compound & symmetry & system & functional & result \\
\hline
Ba1 O16 Ta6 & Amm2 & K on the Ba site (K_Ba) & the study of a defect (r2SCAN, against HSE06's band edges, with one trapped carrier's self-interaction removed) & defect formation energy (DFE) with EF at the center of the band gap, under defect-favoring growth conditions -0.12 eV \\
β-cadmium diphosphide & - & Au on the Cd site (Au_Cd) & the study of a defect (r2SCAN, against HSE06's band edges) & defect formation energy (DFE) with EF at the center of the band gap, under defect-favoring growth conditions 0.46 eV \\
hexagonal digallium trisulfide & - & Co on the Ga site (Co_Ga) & the study of a defect (r2SCAN, against HSE06's band edges) & defect formation energy (DFE) with EF at the center of the band gap, under defect-favoring growth conditions 0.35 eV \\
Cd8Te7Se & F-43m & interstitial Br & the study of a defect (r2SCAN+rVV10, against HSE06's band edges) & defect formation energy (DFE) with EF at the center of the band gap, under defect-favoring growth conditions 2.07 eV; midgap interstitial formation energy E_form relative to the elemental phase 0.99 eV \\